DFT results

With r²SCAN, we obtain for TaNb2V3N6 (space group Amm2) a density of 8.660 g/cm³, a mean distance to the nearest neighbour of 2.113 Å, a lattice constant a of 5.395 Å, a lattice constant b of 8.640 Å, a lattice constant c of 4.966 Å and a mean distance from Nb to its 6 nearest neighbours of 2.166 Å.
With rev-vdW-DF2, we obtain for the neutral point defect Si_i in CrSiTe3 (space group R-3) (30-atom supercell) a largest shift of a host atom of 0.230 Å.
Calculations on GeSb2S2Te2 (space group R3m) with rev-vdW-DF2 yield a formation energy of -0.16 eV per atom.
Calculations on TiNbCoRu (space group Imma) with WC (remark: doubtful: it includes the strain energy of another functional's geometry) yield an energy of mixing from TiNbRu2 and TiNbCo2 in the P4/mmm structure of 4.408 meV/atom.
Calculations on a (010) thin film of Cd2SnO4 (ca. 10 Å thick) with GGA-PBEsol (remark: doubtful) yield a height between the outermost atoms of 8.590 Å.
Calculations on SnSi4Ge3C2 (space group Imm2) with revPBE yield a calculated band gap of 0.00 eV.
Calculations on the (010) surface of HfZrO4 (space group P21/m) (5.4 Å film) with HSE06@PBE yield a calculated band gap of 5.11 eV.
With BLYP, we obtain for the (11-20) surface plane of YAlO3 (space group R-3c) (slab thickness = 8.0 Å) an electron affinity of 2.06 eV.